Within B2GP-PLYP-D3(BJ)//ωB97X-D3(BJ), the gas-phase dissociative electron attachment e⁻ + LaCl2(OSiMe3) → LaCl2⁻ + OSiMe3 (remark: not checked against measurements) is found to have a 0 K thermochemical limit for the reaction of 4.52 eV.
Within DFT-r2SCAN, an In atom (bonded to 6 O; 3.99 Å from the defect) at an O vacancy (charge +2; the missing O was bonded to 3 In; nearest metals In at 2.2 Å, In at 2.3 Å, In at 2.5 Å, In at 3.4 Å and In at 3.4 Å) in amorphous indium gallium oxide with an atomic In:Ga ratio of 2:1 (remark: not checked against measurements; a learned potential made the glass; without the cell's charged background, about 0.2 eV higher per unit of positive charge; with the core hole its sign may differ) is found to have an In 1s binding energy shift without final-state effects, relative to the In average in the defect-free film of 0.41 eV and an In 1s BE shift (initial state only, same atom, defective minus pristine) of 0.04 eV.
Within r2SCAN+rVV10, an O vacancy near the interface between amorphous Al2O3 and monolayer MoS2, Al2O3 on top (2.1 Å into the amorphous Al2O3 from interface 1, total charge +1, reaction: H in the O vacancy → the vacancy + H on a nearby anion) (remark: one path at one site in one model; an end point may not be fully relaxed; may include a change elsewhere in the stack; not checked against measurements) is found to have a reverse barrier of 1.34 eV.
The reaction O-H* + O-Nb(OEt)4* → (O)2Nb(OEt)3* + EtOH (later ligand exchange; following O-H* + Nb(OEt)5 → O-Nb(OEt)4* + EtOH; the grafted Nb is bonded to one O and one OH of the surface) on a-SiO2 at a surface coverage of 4.1 OH/nm² (periodic cell with a 1.45 nm² cross section) was studied in HSE06-D3(BJ)//r2SCAN+rVV10 (remark: not checked against measurements; one patch of a glass that a learned potential made), where its reaction energy ΔE with the products at infinite separation equals 0.75 eV, its reaction energy to separated products at the most favourable site found equals 0.54 eV, its energy change to the adsorbed products, before desorption equals -0.57 eV and its ΔE_des (gaseous product) equals 1.32 eV.
Within optB86b-vdW on r2SCAN geometries, Mn migration by the vacancy mechanism in IrAl in Pm-3m (on Al's site, paired with a vacancy of Al) (remark: not checked against measurements; activation energies built on it missed their lab check) is found to have an activation energy for migration in three dimensions of 2.82 eV and a highest saddle-point energy for solute jumps, relative to the most stable solute–vacancy pair of 2.82 eV.
Within optB88-vdW on rev-vdW-DF2 geometries, an ordered monolayer of the carboxylic acid C13H23F3O2 (R-COOH → RCOO* + ½ H2, R = 12,12,12-trifluorododecyl) on bare Ni(111) substrate (remark: this kind of calculation missed its lab check) is found to have a molecular areal density of lowest energy per molecule (candidates 3.21, 3.85 and 4.81) of 4.81 molecules/nm².
BCl3 on AlN(10-10) with full OH coverage of the top Al atoms and full H coverage of the top N atoms (one per atom) (molecular adsorbate, areal density 1.08 nm⁻²) was studied in r2SCAN+rVV10 (remark: the surface is metastable, as it has a lower form; a bond of the surface opens), where its adsorption-induced deformation energy of the surface equals 2.69 eV, its adsorbate deformation energy equals 2.12 eV, its interaction energy of the deformed adsorbate and surface equals -6.43 eV, its ΔE_c,nl on adsorption (nonlocal dispersion term) equals -0.35 eV, its change in zero-point energy upon adsorption equals 0.03 eV and its ω_max of the adsorbate (harmonic) equals 1219 cm^-1.
Within DFT-r2SCAN, gold diffusing by the vacancy mechanism in ScAl in Pm-3m, no. 221 (substitutional on the Sc site, paired with V_Sc) (remark: not checked against measurements) is found to have an impurity–vacancy binding energy (positive if attractive) of 0.16 eV.
An N atom (in C7H11NZr; bonded to 2 C and Zr, and to Hf of the surface) of the adsorbed product of the step O-H* + O-Zr(C5H5)(NMe2)2* → (O)2Zr(C5H5)(NMe2)* + HNMe2 (earlier: ZrCp(NMe2)3 binds at O-H and loses NMe2 as HNMe2) on hydroxylated m-HfO2(-111) slab with 2.3 singly coordinated and 2.3 bridge-bonded OH groups per nm² of surface (adsorbed at a surface density of 0.76 × 10¹⁴ per cm²) was studied in PBEsol ΔSCF on r2SCAN+rVV10 geometries (remark: not checked against measurements; the product may have lower forms), where its nitrogen 1s core-level binding-energy shift relative to gas-phase CpZr(NMe2)3 N bonded to 2 C and Zr, averaged over 3 atoms equals 0.19 eV.
Within rev-vdW-DF2, NH3* dissociation to NH2* + H* on CH2CHCH2/Ru(0001) with 2.9 CH2CHCH2 species/nm² (simulation cell of 1.02 nm² in the surface plane) (remark: this method missed its lab check on clean surfaces' barriers; any barrier to entering the layer is left out) is found to have an E_a,app (from the gas-phase reactant) of 0.29 eV.
AlCl3 adsorbed on the Al/Ni-terminated (110) surface of NiAl precovered with 2.4 dmap per nm² (1.64 nm² cell, dmap: 1-dimethylamino-2-propoxide) was studied in rev-vdW-DF2 (remark: the layer has a lower arrangement that the search missed), where its nearest-neighbour Al_ads–Ni_surf distance equals 2.48 Å, its shortest Al(adsorbate)–Al(surface) bond length equals 3.00 Å, its nearest-neighbour Cl_ads–Al_surf distance equals 2.39 Å and its length of the longest Al-Cl bond within the adsorbed species equals 2.59 Å.
Within DFT-r2SCAN, an O atom (bonded to 1 In and 2 Ga; 3.84 Å from the defect) (the lower in coupling of 2 such) at an O vacancy (charge +2; the missing O was bonded to 1 In and 2 Ga; nearest metals Ga at 2.0 Å, Ga at 2.1 Å, In at 2.2 Å, Ga at 3.3 Å and Ga at 3.5 Å) in amorphous In-Ga oxide (In:Ga = 1:2) (remark: such values missed their lab check; a learned potential made the glass; the sign means little, as η is near 1) is found to have a ¹⁷O quadrupolar coupling constant C_Q of 2.51 MHz and a η_Q of 0.97.